MoBr3 (Pmmn) / revTPSS (remark: it relaxed far from the starting structure) / spin magnetic moment of Mo: 1.62 Bohr magnetons
Mo2S3 (P21/m) / r2SCAN0 / spin magnetic moment of Mo: 0.49 Bohr magnetons